At the HISS level, a 2D slab of WMoS3Se (-2% in-plane uniaxial strain perpendicular to the shortest lattice vector) shows a calculated smallest direct gap of 2.326 eV, a directional harmonic mean hole mass ⟨1/m_h*⟩⁻¹ of 0.414 m_e, an E_strained − E_unstrained of 5.678 meV/atom and a uniaxial stress (tension positive) of -3.180 N/m.

At the PET-OMat-S (machine-learned potential) level, Co4Ni3 (I4/mmm, No. 139) shows a c44 of 138.3 GPa, a ν (Hill average) of 0.271, a longitudinal acoustic velocity (polycrystalline average) of 5.826 km s⁻¹, a transverse wave speed c_T in a polycrystalline solid of 3.266 km s⁻¹ and a Debye temperature (elastic) of 489.5 K.

At the r2SCAN level, MoC (P63/mmc, No. 194) shows a volumetric mass density of 7.480 g/cm3, a nearest-neighbor distance averaged over all atoms of 2.065 angstrom, a unit cell dimension a of 3.577 angstrom, a c-axis lattice parameter of 4.326 angstrom and a shortest interatomic distance involving Mo of 2.065 angstrom. Measurements on MoC (hexagonal) find a density of 9150 kg/m³, or 9.15 g/cm³.

According to HSE06, Ta3Rh (Cmcm, No. 63) has a density of electronic states g(E) within roughly 0.2 eV on either side of the Fermi level of 0.457 states/eV per atom.

According to r2SCAN, SrMg2Ti2O7 (Cm, No. 8) (Cm site ordering, fraction of unlike pairs = 50%) has a relative energy E_rel (reference: Imm2 ordering) of 99.19 meV/atom.

At the PET-OMat-S (machine-learned potential) level, MgZn4S4Te (Imm2) shows a bulk modulus of 59 GPa.

At the r2SCAN+D3(BJ) level, C14H8N2 (P21, No. 4) (remark: doubtful: this method may have relaxed the cell to another structure than the given one; without LO-TO splitting) shows a maximum zone-center phonon frequency (no LO-TO splitting) of 3239 cm-1.

According to r2SCAN, Mo3Au5 (Cmmm, No. 65) (pressurized to 6 GPa) has a density of electronic states g(E) within roughly 0.2 eV on either side of the Fermi level of 1.119 states/eV per atom.

According to r2SCAN, CoPtRu2Si5 (P3m1) (on the lattice of CoPtNi2Si5) has a nearest-neighbor distance averaged over all atoms of 2.278 angstrom and a ⟨d_NN⟩ (Ru site, 8-fold coordination) of 2.392 angstrom.

At the HSE06 level, ScRhIn5 (P4/mmm, No. 123) (+1% axial strain in the [100] direction) shows a density of electronic states g(E) within roughly 0.2 eV on either side of the Fermi level of 0.254 states/eV per atom.

At the PET-OMat-S (machine-learned potential) level, LiCd2InSe4 (I-42m, No. 121) (ε_biax = +1.5% in the (001) plane) shows a volume of 28.8 A^3/atom.

According to PBEsol, InAl3N2As2 (Cmm2) has a ΔH_f of -0.45 eV atom⁻¹.